Calculated properties

crystal	space group	method	result	experimental value
LaMgRu	C2/m	r²SCAN	density 6.18 g/cm³; energy above competing phases 41 meV/atom; cohesive energy 4.18 eV/atom; states at Fermi level 0.66 per eV per atom	-
orthorhombic BiFNb2O6	Imma, #74	r²SCAN+rVV10	density 5.96 g/cm³; cohesive energy 5.95 eV/atom	-
HfSi29N40	Pm	r²SCAN	density 3.49 g/cm³; energy above competing phases 24 meV/atom; cohesive energy 6.04 eV/atom	-
rhombohedral CdO3Ti	-	r²SCAN	density 5.86 g/cm³; energy above competing phases -27 meV/atom; cohesive energy 5.39 eV/atom	density 5.8 g/cm³ (ilmenite)
rhombohedral O2SrTl2	R-3m, #166	r²SCAN+rVV10	density 8.56 g/cm³; energy above competing phases -32 meV/atom; cohesive energy 4.13 eV/atom	-
orthorhombic AlGa3Ti2	Cmmm, #65	r²SCAN	density 5.96 g/cm³; energy above competing phases 5 meV/atom; cohesive energy 4.05 eV/atom; states at Fermi level 0.36 per eV per atom	-
Nd8AlCr7O24	P-1	r²SCAN+U	density 7.00 g/cm³; energy above competing phases 4 meV/atom	-
hexagonal Al3Ge2Mg3Pt	P-62m, #189	r²SCAN	density 5.21 g/cm³; energy above competing phases 6 meV/atom; cohesive energy 3.76 eV/atom; states at Fermi level 0.18 per eV per atom	-
tetragonal Ba2FeO6U	I4/mmm, #139	r²SCAN+U	density 7.35 g/cm³; energy above competing phases 22 meV/atom	-
trigonal BiN27Sc18Y8	P-3m1, #164	r²SCANh	density 5.20 g/cm³; energy above competing phases 96 meV/atom	-
Zr10Si3Sb3	P-62m	r²SCAN	density 6.76 g/cm³; energy above competing phases 83 meV/atom; cohesive energy 5.69 eV/atom; states at Fermi level 0.55 per eV per atom	-
cubic AuIn2Ni	Fm-3m, #225	r²SCAN+rVV10	density 11.66 g/cm³; energy above competing phases 210 meV/atom; cohesive energy 3.54 eV/atom; states at Fermi level 0.28 per eV per atom	-